Computed values

[r2SCAN] Tl2CdF4 [I4/mmm]: energy separation ΔE to the next valence band = 0.12 eV
[r2SCAN+rVV10] TlSbBr4 [C2/c]: energy separation ΔE to the next valence band = 0.00 eV
[r2SCAN] Zr5Ti7O24 [Pc]: energy separation ΔE to the next valence band = 0.00 eV
[r2SCAN] TiAuGa [F-43m]: energy separation ΔE to the next valence band = 0.00 eV
[r2SCAN] K2CdHfS4 [P2/m]: energy separation ΔE to the next valence band = 0.76 eV
[r2SCAN] LiSr2AtO6 [C2/m]: energy separation ΔE to the next valence band = 0.09 eV
[r2SCAN+rVV10] C15H12N2O4 [P-1]: energy separation ΔE to the next valence band = 0.05 eV
[r2SCAN+rVV10] CsRb3In2Br6 [C2/m]: energy separation ΔE to the next valence band = 0.00 eV
[r2SCAN+rVV10] C7H5ClN4O [P21/c]: energy separation ΔE to the next valence band = 0.00 eV
[r2SCAN+rVV10] C2H5NaO6P2Zn [P21/c]: energy separation ΔE to the next valence band = 0.00 eV
[r2SCAN+rVV10] C14H12FNO2 [Pc]: energy separation ΔE to the next valence band = 0.00 eV
[r2SCAN+U] CaNiO3 [P63/mmc]: energy separation ΔE to the next valence band = 0.23 eV
[r2SCAN] Sr2Ti4O9F2 [C2/m]: energy separation ΔE to the next valence band = 0.02 eV
[r2SCAN+rVV10] HgAl2Te4 [I-4]: energy separation ΔE to the next valence band = 0.00 eV
[r2SCAN] cubic K2SiH6 [Fm-3m]: energy separation ΔE to the next valence band = 1.06 eV
[r2SCAN] Sr2LaNbO6 [C2/m]: energy separation ΔE to the next valence band = 0.05 eV
[r2SCAN] KTaSi3O9 [P-6c2]: energy separation ΔE to the next valence band = 0.03 eV
[r2SCAN] CsWO2F3 [Imma]: energy separation ΔE to the next valence band = 0.11 eV
[r2SCAN+rVV10] TlBiSeS [R3m]: energy separation ΔE to the next valence band = 1.46 eV
[r2SCAN+rVV10] La3BiS6 [Cmc21]: energy separation ΔE to the next valence band = 0.08 eV
[r2SCAN+rVV10] C12H2F8N2S4 [P21/c]: energy separation ΔE to the next valence band = 0.00 eV
[r2SCAN] BaVO2(AsO4) [P21/c]: energy separation ΔE to the next valence band = 0.00 eV
[r2SCAN+rVV10] C15H10O2 [P-1]: energy separation ΔE to the next valence band = 0.03 eV
[r2SCAN+rVV10] C18H18N2S2 [Cc]: energy separation ΔE to the next valence band = 0.00 eV